monoclinic tungsten trioxide (space group P2$_{1}$/c), germanium-for-tungsten substitution (Ge$_{W}$) (site 2 of 2), on 1 of 8 sublattice sites by r2SCAN → calculated widest gap in the density of states around E$_{F}$ 0.998 eV, calculated energy gap between occupied and unoccupied states 0.998 eV; vs measured: undoped WO3 (P21/c): band gap = 2.6 eV (bulk)